DFT results

HSE06 on r2SCAN geometries run on amorphous InGaZnO4 (a-InGaZnO4), In atom (bonded to 5 O; 2.56 Å from the defect) at an O vacancy holding one H (charge -1; as H on metal; the missing O was bonded to 2 In and 1 Ga; nearest metals Ga at 2.1 Å, Ga at 2.3 Å, In at 2.6 Å, In at 2.8 Å and In at 3.5 Å) (remark: such values missed their lab check, which had only other elements; a learned potential made the glass; it may ionize in a larger cell; metals trap two of the electrons, and in HSE06 such forms are almost never as stable as charge +1) finished: ¹¹⁵In NMR quadrupolar coupling parameter C_Q = -260 MHz